DFT results

monoclinic rubidium polyphosphate(001) slab (space group #14), d_slab = 12.0 Å by hybrid DFT (HSE06) -> ionization potential (IP) 7.27 eV
Li2NbO3 (space group C2/m), (010) surface, 4.4 Å film by BEEF-vdW -> ionization potential (IP) 5.18 eV
orthorhombic YWN3(100) slab (space group #40), d_slab = 7.5 Å by HSEsol -> ionization potential (IP) 5.16 eV
CuV2F12, O substituting for F (site 6 of 6) in a sheet, 2.08% O by hybrid DFT (HSE06) (remark: doubtful) -> ionization potential (IP) 10.05 eV